We ran HISS on V_O defect in the interface region of a-ZrO₂ on a-SiO₂ (within a-SiO₂, 4.1 Å beyond interface 2, first shell of 2 Si) (remark: one site in one model; a metastable level in HSE06; the same calculation in HSE06 missed its lab check) and found that its E_t − E_v (+1/0), a-ZrO₂ is 1.81 eV. When V_O defect in the interface region of a-ZrO₂ on a-Al₂O₃ (within a-Al₂O₃, 5.2 Å beyond interface 1, first shell of 3 Al) is calculated with r2SCAN meta-GGA (remark: one site in one model; a nearby site is lower; a lower state of another sort isn't counted; a lower structure may be missing; the same calculation in HSE06 missed its lab check), the E_t − E_v (+2/0), a-ZrO₂ is 1.83 eV.